DFT results

At the PET-OMat-S (machine-learned potential) level, PtBaAs$_{2}$ (space group #63) shows an energy of formation of -0.85 eV/atom.
When CdSiO3 (monoclinic, P21/c) is measured, the formation enthalpy is -1189 kJ/mol, or -2.465 eV/atom (298 K). At the optPBE-vdW level, CdSiO$_{3}$ (space group #62) (remark: doubtful: it includes the strain energy of another functional's geometry) shows an energy of formation of -2.00 eV/atom.
At the DFT-PBEsol level, Au$_{3}$Cu$_{2}$Ge (space group #65) shows an energy of formation of 0.02 eV/atom.
At the DFT (LDA) level, Ru3Ge (space group P63/mmc) shows an energy of formation of 0.12 eV/atom.
At the rVV10 level, C4H4N6Te5 (space group P21/c) shows an energy of formation of 0.12 eV/atom.
According to DFT (r2SCAN), Cd$_{2}$GaZr$_{5}$ (space group #140) has an energy of formation of -0.23 eV/atom.
At the DFT (r2SCAN) level, La2Ag3Ni (space group Pmm2) shows an energy of formation of -0.24 eV/atom.
According to DFT-PBEsol, ZnAg$_{2}$SiTe$_{4}$ (space group #121) has an energy of formation of -0.10 eV/atom.
According to MACE-MPA-0 (machine-learned potential), stillwellite-type BaBPO$_{5}$ has an energy of formation of -2.85 eV/atom.
At the r2SCAN+rVV10 level, W$_{2}$NbSe$_{6}$ (space group #8) shows an energy of formation of -0.73 eV/atom.
According to PET-MAD-S 1.6 (machine-learned potential), Bi$_{4}$SeS (space group #164) (remark: doubtful: it includes the strain energy of another functional's geometry) has an energy of formation of -0.20 eV/atom.
At the PET-OMat-S (machine-learned potential) level, MgY2Zn2Cd2 (space group P1) shows an energy of formation of -0.29 eV/atom.
At the DFT (r2SCAN) level, P$_{2}$Ir$_{2}$O$_{7}$ (space group #227) shows an energy of formation of -0.65 eV/atom.
According to OFR2, Sn$_{3}$PdSr (space group #107) has an energy of formation of -0.59 eV/atom.
According to hybrid DFT (HSE06), TaSrH$_{7}$ (space group #11) has an energy of formation of -0.20 eV/atom.
According to DFT-PBEsol, Ir2NiAg3 (space group C2/m) has an energy of formation of 0.35 eV/atom.
According to LAK, Pt$_{7}$Hf (space group #139) (remark: doubtful: it includes the strain energy of another functional's geometry) has an energy of formation of -0.58 eV/atom.
At the OFR2 level, W$_{3}$Ti$_{3}$CN$_{5}$ (space group #156) (remark: doubtful: it includes the strain energy of another functional's geometry) shows an energy of formation of -0.93 eV/atom.
At the hybrid DFT (HSE06) level, Sc5OsPd4 (space group P4/mmm) shows an energy of formation of -0.98 eV/atom.
According to OFR2, PtTa$_{2}$Si$_{2}$ (space group #71) has an energy of formation of -0.59 eV/atom.
At the HSE06+D3(BJ) level, IrTeBr (space group #59) (remark: doubtful: it includes the strain energy of another functional's geometry) shows an energy of formation of -0.44 eV/atom.
At the DFT (LDA) level, SnCu$_{5}$ (space group #155) (remark: doubtful: it includes the strain energy of another functional's geometry) shows an energy of formation of 0.04 eV/atom.
At the DFT (r2SCAN) level, Al$_{2}$NbZr$_{3}$C$_{2}$ (space group #156) shows an energy of formation of -0.73 eV/atom.
At the DFT (r2SCAN) level, NbCaS$_{3}$ (space group #221) shows an energy of formation of -1.38 eV/atom.